aqueous [Ru(HO2)(H2O)5]³⁺, octahedral, triplet, ligand bound by 1 O, protonated at O; ligand, in any protonation state: peroxide | ωB97M-V/SMD//B3LYP-D4 with no outer waters (remark: a structure keeps a stray imaginary mode; a ligand is largely a radical, so the oxidation state is only formal) | Wiberg bond order from Ru to the ligand's O: 0.62 | lowest Wiberg bond order from Ru to water: 0.32 | highest Wiberg bond order from Ru to water: 0.43